Computed values

crystal	symmetry	system	method	remark	result
rocksalt-structured GaN with substitutional B at a cation fraction of 4.17%	-	zero external stress, random alloy modelled by one Ga46B2N48 SQS	LDA	not checked against measurements	unit-cell parameter a 4.198 angstrom
a free-standing (011) film of 8 cation layers cut from polar orthorhombic (Pmn21) HfO2	-	indexed on a 3.4 × 5.1 × 3.8 Å cell, bare, faces named by its polarization as cut	r2SCAN+rVV10	not checked against measurements; the film left that phase as it relaxed, and what it became depends on the search; the phase may yet survive in DFT; a lower form may have been missed	surface excess energy per unit area relative to the parent crystal, averaged over both sides 1.022 J/m²; energy difference E − Em (m: bulk monoclinic P21/c phase) 283.1 meV per cation; vacuum level difference between the polar faces (positive minus negative) 0.00 eV
ZnGaInO4	#10	H_i-V_Ga complex, no cation disorder, net spin moment 0 μB in charge state 0 and 1 μB in charge state -1, charge state 0 being a metastable configuration	HSE06 + one-dimensional multiphonon theory	one charge is never the lowest (negative U); a lower electronic state was found; one charge would lose its carrier to a band; other routes probably dominate; such values missed their lab check badly, and real capture can be far faster	σp (direct multiphonon, 300 K, q = -1) 2.7e-18 cm²; σp (direct multiphonon, 150 K, q = -1) 1.2e-20 cm²; σp (direct multiphonon, 450 K, q = -1) 1.8e-17 cm²; Cp (300 K, direct multiphonon capture, defect charge q = -1 before capture) 2.2e-11 cm³/s; apparent activation energy Eσ for hole capture at charge -1, from the cross-section near 300 K 0.15 eV
wz-AlN with a cation-site In concentration of 8.33%	-	(0001) film, in-plane biaxial strain +2%, a single quasi-random Al44In4N48 configuration, best (lowest) unconstrained path found for reversing P in 48 f.u.	HSE06 on r2SCAN+rVV10 geometries	not checked against measurements	polarization reversal barrier 82.9 meV per formula unit
beta-Si3N4	-	P_Si-Mg_Si complex, charge -1, atom: P with 4 N at 1.57 to 1.68 Å, part of the defect	HSE06 ΔSCF on r2SCAN geometries	such values missed their lab check, which had only other elements	P 2p core-level shift with respect to P_Si in the +1 charge state -1.43 eV
the gas-phase dissociative ionization e⁻ + CFBrI2 → CFBrI⁺ + I + 2 e⁻	-	-	r2SCAN-D4//ωB97X-D3(BJ)	-	thermodynamic threshold (T = 0 K) 9.50 eV
methylated amorphous SiO2 with 2.8 Si-CH3/nm² and 1.4 OH/nm² (model of SiOCH)	-	reaction [C8H17O3P]H* + Ru(EtCp)2 → [C8H17O3P]Ru(EtCp)* + EtCpH (Ru(EtCp)2 = bis(ethylcyclopentadienyl)ruthenium) at a full inhibitor layer of octylphosphonic acid (bound by OctPO3H2 + OH* → PC8H18O3* + H2O; 0.7 per nm²), supercell area of 1.45 nm²	r2SCAN+rVV10	an unconfirmed saddle; one patch of a glass that a learned potential made; the slab may have a lower form	Bader charge of the reacting H atom at the transition state 0.49 e; Bader charge of the reacting Ru atom at the transition state 0.80 e; Bader charge of the reacting C atom at the transition state -0.19 e
4H-SiC	#186	F_C-B_Si complex, 4H polytype, charge 0, on the C site with 4 Si at 1.89 Å and the Si site with 4 C at 1.89 to 1.90 Å, atom: F with 1 Si at 1.64 Å, part of the defect	r2SCAN	-	ground-state Bader charge of F -0.93 e
gas-phase dissociation ZnMeI → ZnMe + I	-	-	ωB97M-V//ωB97X-D3(BJ)	not checked against measurements	energy required to break the bond at T = 0 K 3.42 eV
single Re atom on freestanding pristine monolayer 1H-MoS2	-	-	r2SCAN+rVV10	this method missed its lab check; a second code binds it more weakly; a lower state that displaces an atom of the sheet isn't counted	Eb at the lowest-energy site, relative to the free atom (positive = bound) 2.69 eV
gas-phase dissociative ionization e⁻ + OMCTS → C8H23O4Si4 (SMILES [CH2][Si]1(C)O[Si](C)(C)O[Si](C)(C)O[Si](C)(C)O1) + H⁺ + 2 e⁻	-	parent molecule: octamethylcyclotetrasiloxane	ωB97M-V//ωB97X-D3(BJ)	not checked against measurements	thermodynamic threshold (T = 0 K) 17.79 eV
B–O bond cleavage in B(OH)2-OB(OH)2 (a cluster model of B2O3) by HF in aqueous solution	-	microsolvated by 3 extra waters, 1 mol/L etchant, associative route	ωB97M-V/SMD//B3LYP-D4	this method missed its lab check	G_rel of the reactant complex (RC) at 25 °C, with the infinitely separated reactants set to zero 19.1 kJ/mol; Gibbs free energy of the first transition state (B-F bond formation and H transfer) relative to the separated reactants at 25 °C 49.0 kJ/mol; ΔG(INT1, adduct) at 25 °C relative to separated reactants 20.7 kJ/mol; Gibbs free energy of the second intermediate (adduct) relative to the separated reactants at 25 °C 30.9 kJ/mol; ΔG(separated reactants → B-O cleavage TS3) at 25 °C 32.1 kJ/mol; product-complex free energy at 25 °C, referenced to the free reactants 12.8 kJ/mol
Si3Ge (P-4m2) with Te on 2.08% of the Si sites (7.5×10²⁰ cm⁻³)	-	ordered alloy, periodic array of neutral dopants, site beside 2 Si and 2 Ge, at the undoped r2SCAN lattice, site symmetry mm2, no spin-orbit coupling	HSE06 on r2SCAN geometries	this method missed its lab check; another form is close in energy, and other methods may prefer it	theoretical energy gap change of the dopant-free host with an equal number of excess electrons in a homogeneous neutralizing background -0.077 eV
single gas-phase pair of neutral Ti and Sn atoms	-	lowest-lying state found, measured from the free-atom dissociation limit	scalar-relativistic Hartree-Fock	not checked against measurements	interaction potential at an internuclear distance of 0.25 Å 11240.2 eV; interaction potential at an internuclear distance of 0.3 Å 7282.9 eV; interaction potential at an internuclear distance of 0.35 Å 4908.3 eV; interaction potential at an internuclear distance of 0.4 Å 3441.9 eV; interaction potential at an internuclear distance of 0.45 Å 2495.3 eV; interaction potential at an internuclear distance of 0.5 Å 1861.0 eV
NbAs	#109	freestanding nanowire (growth direction [100], diameter 0.44 nm), wire stoichiometry NbAs2, 3 atoms in the 1D unit cell	r2SCAN	-	broken-bond fraction of the ideal bulk-truncated structure (bulk bonds ≤ 3.16 Å) 56 %; fraction of undercoordinated atoms in the ideal bulk-cut structure 100 %
AlAs	#216	(110) APB, offset in-plane from the ideal structure, free-hole density nh = 10×10²⁰/cm³	r2SCAN	-	dilatation normal to the fault plane 0.046 angstrom
ZrOsSi	Pnma	r2SCAN structure, axes b < a < c	LAK	its Fermi surface is small, so slight doping could change this greatly; it has a gap, or nearly one, in some functional, so may be no metal	ρ₀λ product along a (constant mean free path approximation) 295 ×10⁻¹⁶ Ω m²; resistivity–mean free path product for transport along b, constant-λ approximation 312 ×10⁻¹⁶ Ω m²; (ρ₀λ)_c, constant mean free path 186 ×10⁻¹⁶ Ω m²; ρ·λ (constant-MFP model, with ρ taken as 3/Tr σ) 251 ×10⁻¹⁶ Ω m²
w-AlN(0001) capacitor (W(110) electrodes, shorted, V = 0)	-	6 cation planes thick, bcc W strained to fit the film, abrupt single-domain model, at the interface that the polarization points toward	r2SCAN+rVV10	not checked against measurements	distance between the film's outermost cation plane and the first electrode plane 2.59 angstrom; out-of-plane buckling of the electrode's atomic layer adjacent to the film 0.11 angstrom; net charge of the nearer electrode half by Bader partitioning, normalised to interface area -4.62 e/nm²; average Bader charge of the film's outermost N atoms -2.39 e; max. height of film N above the film's terminating cation layer -0.60 angstrom
non-crystalline Ta2O5 with 4.7 surface OH groups per square nanometer	-	reaction [C4H9O3P]H* + Ru(EtCp)2 → [C4H9O3P]Ru(EtCp)* + EtCpH (Ru(EtCp)2 = bis(ethylcyclopentadienyl)ruthenium) at a full inhibitor layer of butylphosphonic acid (bound by BuPO3H2 + OH* → PC4H10O3* + H2O; 4.7 per nm²), less one molecule per cell,, 1.27 nm² supercell, gas pressure 10 Pa	transition-state theory on optB88-vdW//r2SCAN+rVV10	not checked against measurements; from a constrained structure, not a true saddle; one patch of a glass that a learned potential made; the reference layer relaxed to a lower form; the separated products may be too high; the slab has a lower form; with estimated vibrations	log10 of the site-normalised net rate (s⁻¹) at 150 °C, parallel reactions not considered -14.5; log10 of the site-normalised net rate (s⁻¹) at 250 °C, parallel reactions not considered -11.0; log10 of the site-normalised net rate (s⁻¹) at 350 °C, parallel reactions not considered -8.6
wz-Al0.67Sc0.33N with a cation-site Lu concentration of 16.7%	-	zero external stress, random alloy modelled by one Al24Sc16Lu8N48 SQS	PBEsol	the same calculation in r2SCAN+rVV10 missed its lab check	thickness-mode electromechanical coupling coefficient kt² 37.5 %
single gas-phase pair of neutral Ca and Ag atoms	-	lowest-lying state found, measured from the free-atom dissociation limit	scalar-relativistic PBE0	not checked against measurements	interaction potential at an internuclear distance of 0.25 Å 9752.2 eV; interaction potential at an internuclear distance of 0.3 Å 6500.2 eV; interaction potential at an internuclear distance of 0.35 Å 4376.8 eV; interaction potential at an internuclear distance of 0.4 Å 3062.8 eV; interaction potential at an internuclear distance of 0.45 Å 2214.4 eV; interaction potential at an internuclear distance of 0.5 Å 1641.6 eV
cleavage of the Si-H bond in Si(OH)3-H by aqueous F⁻	-	microsolvated by 3 extra waters, 1 mol/L etchant, associative route	r2SCAN-D4/SMD//B3LYP-D4	this method missed its lab check	G_rel of the reactant complex (RC) at 25 °C, with the infinitely separated reactants set to zero 0.1 kJ/mol; G_rel of the 1st TS (forming Si–F bond, 25 °C, zero at separated reactants) 30.4 kJ/mol; ΔG(INT1, adduct) at 25 °C relative to separated reactants 24.7 kJ/mol; ΔG of TS2 vs. separated reactants (Si–H cleavage, 25 °C) 55.9 kJ/mol; Gibbs free energy of the second intermediate (bond cleaved, new group on the central atom) relative to the separated reactants at 25 °C 28.1 kJ/mol; product-complex free energy at 25 °C, referenced to the free reactants -71.0 kJ/mol
the reaction Ti(N(CH3)2)(NH2)(Cp)* → Ti(N(CH3)2)Cp(NH)* + H* on N/Ti-terminated TiN(100)	-	-	r2SCAN+rVV10//rev-vdW-DF2	this method puts whole depositions too far uphill	reaction energy with each species adsorbed separately 0.18 eV
MgO	#225	V_Mg, +2 charge state, total spin 2, point group close to D4h	HSE06	HSE06, which gave the structure, may spread the hole too far	total net spin on magnesium atoms -0.07 electrons; total net spin on oxygen atoms 4.08 electrons
Pca2_1 HfO2:(La,Ce) with 6.25% La and 3.12% Ce on the cation sublattice and 1.56% charge-compensating V_O on the O sublattice	-	cell relaxed to zero stress, single Hf29La2CeO63 SQS, all units switched together via the tetragonal structure	r2SCAN+rVV10	not checked against measurements; the tetragonal structure is distorted	polarization reversal barrier 65.3 meV per formula unit; ΔE between final and initial polarization states, E_final − E_initial, with dopants kept on their original sites 36.2 meV per formula unit; Psp (half the switching charge along c) 46.4 μC/cm2
CsCl-type NiAl(110) / one sheet of 2H-TaS2 / CsCl-type NiAl(110) junction	-	ordered from the bottom up, 4:5:4 surface-cell coincidence, maximum strain 1.4%, close-packed rows of each crystal rotated from the preceding one's by 25° then 25°, zigzag rows for the 2D layer	LAK + Landauer transport	the same calculation in r2SCAN missed its lab check on sharp joins of pure metals; an idealized interface	AR 11.6 fΩ m²; mean electron reflectance 92.2 %; Landauer conductance per unit area 0.07917 ×10¹⁵ S/m²
RhI3 adsorbed on the Al/Rh-terminated RhAl(110) surface	-	-	RPBE//rev-vdW-DF2	the same calculation in rev-vdW-DF2 missed its lab check; some starts fell apart, so it may be short-lived	adsorption energy ΔE_ads (exothermic negative) -4.37 eV; formation energy E_f with respect to solid rhodium and gaseous HI and H2 -3.64 eV
aqueous-phase [As(C2H4NO2)(OH)2]	-	seesaw, singlet, ligand bound by 1 amine N and 1 carboxyl O; ligand, in any protonation state: glycinate	ωB97M-V/SMD//B3LYP-D4 with no outer waters	-	As charge in Knizia's intrinsic atomic orbital scheme 1.34 e; intrinsic atomic orbital charge on the glycinate ligand -0.46 e; IAO group charge averaged over the hydroxide ligands -0.44 e; IAO partial charge of the most positively charged hydrogen atom 0.408 e
O-vacancy defect near the interface of an amorphous Al2O3 film on amorphous InGa3Zn2O8	-	6.7 Å into the amorphous InGa3Zn2O8 from interface 2, total charge +1, reaction: H in the O vacancy → the vacancy + H on a nearby anion	HSE06 + transition-state theory with a kT/h prefactor	one path at one site in one model; more than one step, with one saddle converged; not checked against measurements	log₁₀ of the forward reaction rate (s⁻¹) including zero-point energy at 125 °C -3.5; log₁₀ of the forward reaction rate (s⁻¹) including zero-point energy at 400 °C 3.4
rutile TiO2 with 1 Al for Ti and 1 Ta for Ti in 8 formula units	-	lowest arrangement found, (001) film at -2% biaxial strain, space group Cm, the ideal rutile cell's axes a ≤ b, single domain at 0 K and fixed strain	LDA	the same calculation in r2SCAN+rVV10 missed its lab check; the cell is polar, so this may be a frozen ferroelectric's response; r2SCAN+rVV10 missed a lab check of how strain shifts anatase's soft mode; undoped rutile TiO2 comes out much too soft	out-of-plane induced polarization at 1 MV/cm (softer sense) 7.43 μC/cm2; electrostatic energy density stored at 1 MV/cm in the dielectrically softer direction along the film normal 3.71 J/cm³
dissociation of adsorbed Co(CH3C(O)CHC(CH2)O)(acac) into Co(acac)* and CH3C(O)CHC(CH2)O* on Co(0001)	-	acac: acetylacetonate	optB88-vdW//rev-vdW-DF2	the same calculation in rev-vdW-DF2 missed its lab check; no saddle, and the path may rise further	proposed-path barrier height above the adsorbed initial state 0.84 eV
NiPdP	P-62m	r2SCAN structure	r2SCAN + SOC + Boltzmann transport with a constant relaxation time	the same calculation in r2SCAN missed its lab check on Hall coefficients for a constant mean free path; a component's sign depends on the scattering that is assumed	ordinary Hall coefficient R0 at 295 K in a weak field parallel to a (negative for electron-like carriers) 2.05 ×10⁻¹⁰ m³/C; ordinary weak-field Hall coefficient at 295 K with the field along the c axis (negative for electron-like carriers) -0.982 ×10⁻¹⁰ m³/C; orientationally averaged weak-field ordinary Hall coefficient at 295 K 1.04 ×10⁻¹⁰ m³/C